DFT results

With Stillinger-Weber (force field), we obtain for Cd₂SSe (No. 160) (+2% biaxial strain in the (0001) plane) an energy relative to the unstrained cell of 7.944 meV/atom and a mean in-plane stress, positive in tension of 2.361 GPa.